Calculations on W$_2$SiP [P4mm] with rVV10 yield an energy of formation of -0.15 eV/atom.